First-principles data

Ir7In (space group Fm-3m) was studied in hybrid DFT (HSE06) (remark: without LO-TO splitting), where its ω_max(Γ) equals 237 cm-1. Within DFT (r2SCAN), Bi4O7 (space group P-1) ((100) biaxial strain, ε = -1.5%) is found to have a static dielectric constant κ of 34. AgSbO2 (space group C2/c) was studied in DFT (r2SCAN) (remark: doubtful: two programs disagree under PBEsol), where its static dielectric constant κ equals 13. Within DFT (PBEsol), AlB2N3 (space group P-4m2) (+1.5% (001) biaxial strain, out-of-plane dimension fixed) is found to have a computed minimum direct band gap of 3.121 eV. Within PET-OMat-S (machine-learned potential), SrNaSeCl (space group R3m) (remark: without LO-TO splitting) is found to have an ω_max(Γ) of 174 cm-1. Within DFT (PBEsol), AgInSnTe4 (space group I-4) is found to have a single-crystal elastic constant C44 of 20.00 GPa, a Hill-averaged Poisson ratio of 0.276, a v_L (polycrystal) of 2.813 km s⁻¹, a polycrystalline transverse sound velocity of 1.565 km s⁻¹, a Θ_D (elastic) of 161.6 K and a harmonic mean of the directional hole effective masses of 0.109 m₀. MgCd2AsClI2 (space group Pm) was studied in DFT (PBEsol) (remark: doubtful), where its relative permittivity ε_r (electronic contribution, averaged over directions) equals 5.317 and its directionally averaged long-wavelength refractive index equals 2.306. Within DFT (PBEsol), ZnAgCuSiSTe3 (space group P1) ((001) biaxial strain, ε = +1.6%) (remark: without LO-TO splitting) is found to have an ω_max(Γ) of 413 cm-1.